First-principles data

DD-PBE0 on HSE06 geometries predicts that the Mg_{Si}–Mg_{Si} center in 4H-carborundum (4H, charge state 0, S = 2, Si(h) and Si(k) sites, approx. C1 symmetry) (remark: a state with opposed spins is lower; the ground state is unsure) has a total carbon spin population of 3.64 electrons, a total magnesium spin population of 0.21 electrons and a total silicon spin population of 0.16 electrons.
DD-PBE0 on HSE06 geometries predicts that the N_{O}–Sn_{Hf} center in m-hafnium(IV) oxide (charge +2, spin 1/2, on the O site with 3 Hf at a mean 2.08 Å, about C1 symmetry, nucleus: Hf with 6 O at 2.05 to 2.23 Å and 1 N at 2.24 Å, 2.24 Å from the atom with the most spin) (remark: the isotropic part lacks core polarization) has an isotropic component of the ¹⁷⁷Hf hyperfine tensor of -15.1 MHz and a dipolar ¹⁷⁷Hf hyperfine coupling constant T (A∥ = a_iso + 2T) of -0.81 MHz.
HSE06 hybrid DFT predicts that a regular Zn-O bond near the interface of amorphous Al2O3 on ZnO(11-20) (0.1 Å into the ZnO from interface 1, total charge 0, reaction: Zn-O + H2 → Zn-H + H-O) (remark: one path at one site in one model; the reactants have a lower arrangement; not checked against measurements) has an IS energy referenced to the separated reactants, neutral site and gas-phase H2 of 2.36 eV.
harmonic transition-state theory on rev-vdW-DF2 gives HCOOH(ads) → CHOH(ads) + O(ads) on Mo(110) at a CH2CHCHCH2 precoverage of 1.8 nm⁻² (lateral cell area: 1.12 nm²) (remark: this method missed its lab check on clean surfaces' barriers; the layer has a lower arrangement that the search missed; the barrier may be too high, as the path starts above the reactants' lowest state; any barrier to entering the layer is left out) a log10 of the probability of reaction per impinging gas molecule at 300 °C, provided the layer does not block it of 0.0.
r2SCAN meta-GGA predicts that the S_{O}–O_{i} center in α-quartz silicon(IV) oxide [P3_221] (most stable geometry for each charge state) (remark: not checked against measurements) has a (2-/0) defect level above the top of the valence band of 4.30 eV, a pressure coefficient of the energy separation from the VBM up to the (0/-2) level of 47 meV/GPa and a pressure coefficient of the depth of the (0/-2) charge transition level below the conduction band edge of 46 meV/GPa.
rev-vdW-DF2 gives the band of the twist of CH2 bonded to C and Ir (mixed with the wag of CH2 bonded to C and Ir; wag of CH2 bonded to two C; one mode per cell) at the reacting site after the step Ru(EtCp)2 → C14H17Ru* + H* (Ru(EtCp)2 dissociates at a C-H bond of an ethyl's CH3) on pristine Ir(111) (A_cell = 1.0 nm²) (remark: not checked against measurements; the product may have lower forms) an infrared intensity per cell for polarization perpendicular to the surface of 0.4 km/mol.
DD-r2SCAN gives the Ge_{Al}–V_{O} center in corundum (aluminum(III) oxide) (net magnetization 1 μB (q = 0), 0 μB (q = -1)) (remark: such values missed their lab check) an emission FWHM at 0 K for electron capture in charge state 0 of 0.69 eV and a 0 K emission peak width (FWHM) for capture of a VBM hole by the -1 charge state of 0.69 eV.
r2SCAN ΔSCF on r2SCAN+rVV10 geometries gives an I atom (in I3Ti; bonded to Ti, and to 3 W of the surface; one of 2 alike) of reacted TiI4 (split into I3Ti (on W) and I (on W)) on bare W(110) surface (coverage = 0.88/nm2) (remark: its lab check passed, but had no case like this; other products may be lower) an E_B(I 3d5/2) (E_F = 0, calibrated to one experimental line) of 620.46 eV.
ωB97X-D3(BJ) gives the pre-reactive complex of the gas-phase protonolysis reaction CoCl2 + HN(CH3)2 -> Co(N(CH3)2)Cl + HCl (quartet electronic state) a Co–Cl distance (bond broken in the reaction) of 2.16 Å, a MBO(Co–Cl) for the bond broken during the reaction of 0.97, a H–N distance (bond broken in the reaction) of 1.02 Å, a MBO(H–N) for the bond broken during the reaction of 0.96, a cobalt–nitrogen distance for the bond that the reaction forms of 2.07 Å and a cobalt-nitrogen bond order from Mayer analysis for the bond that the reaction forms of 0.45.
r2SCAN meta-GGA predicts that an extra K atom in amorphous W39Si23N38 (relaxed from the largest voids, mean over sites) (remark: a learned potential made the glass) has a QTAIM charge of K at the equilibrium position of 0.71 e, a volume of the Bader basin of K at its resting site of 14.9 Å^3, a μ(K) at the equilibrium site of 0 μB and a shortest interatomic distance from K after relaxation of 2.43 Å.
optB86b-vdW on r2SCAN geometries gives the Mg_{i} defect in zirconium(III) nitride [Fm-3m] (remark: not checked against measurements) a heat of solution of Mg from bulk magnesium of 8.41 eV.
rev-vdW-DF2 gives an ordered monolayer of the thiol C12H23F3S (R-SH → RS* + ½ H2, R = 12,12,12-trifluorododecyl) on bare Pt(111) (4.28 molecules per nm², 2 per cell) (remark: not checked against measurements) a monolayer formation energy per molecule from the uncoated substrate and the vapor (negative values favorable) of -2.53 eV, a monolayer formation energy per unit area from the uncoated surface and the gas (negative if favourable) of -10.8 eV/nm² and a bare-surface work function Φ_0 of 5.99 eV.
rev-vdW-DF2 gives OH on bare t-W2N(001) (β-Mo2N structure type) (not dissociated, surface concentration 0.68E14 cm-2) (remark: the clean slab may have lower forms; the surface is metastable, as it has a lower form; a bond of the surface opens) a minimum O-W distance between adsorbate O and surface W of 2.16 Å.
LAK on r2SCAN geometries predicts that a Ga atom (bonded to 5 O; 2.51 Å from the defect) at interstitial H (charge +1; as a hydroxyl; nearest metals Ga at 2.5 Å, Ga at 2.5 Å, Ga at 3.3 Å, Zn at 3.4 Å and Ga at 3.5 Å) in amorphous In-Ga-Zn-O (In:Ga:Zn = 1:3:2) (remark: such values missed their lab check; a learned potential made the glass; the sign means little, as η is near 1) has a C_Q(⁷¹Ga) of 7.6 MHz.
PBEsol (partly with r2SCAN force constants) + T-matrix and Boltzmann transport predicts that the Fe_{i} defect in w-aluminium nitride (orientation-averaged, 1E20 defects/cm3, defect charge +3 e, 1 unpaired e⁻, free-carrier scattering not included) (remark: the same calculation in r2SCAN missed its lab check on dopants that give free carriers; the defect's scattering is probably a little low; leaves out scattering by the defect's spin or reorientation) has a lattice contribution to the thermal conductivity at 200 K of 200 W/(m K), a lattice contribution to the thermal conductivity at 400 K of 107 W/(m K) and a lattice contribution to the thermal conductivity at 600 K of 76.2 W/(m K).
optB88-vdW on rev-vdW-DF2 geometries gives an ordered monolayer of the alcohol C8H18O (R-OH → RO* + H*, R = octyl, H* on a surface anion) on bare (10-10)-oriented GaN surface (2.43 × 10¹⁴ molecules/cm², 2 per cell) (remark: not checked against measurements) a monolayer formation energy per molecule from the uncoated substrate and the vapor (negative values favorable) of -3.26 eV.